DFT results

o-hafnia (space group #29), magnesium-tantalum pair (Mg_Hf–Ta_Hf), charge -2, spin 1/2, about C1 symmetry, nucleus: Hf with 7 O at 1.98 to 2.27 Å, 3.88 Å from the atom with the most spin
functional: DD-PBE0 on HSE06 geometries
remark: the electron may be partly the host's own
net spin on the atom (in its Voronoi cell): 0.005 electrons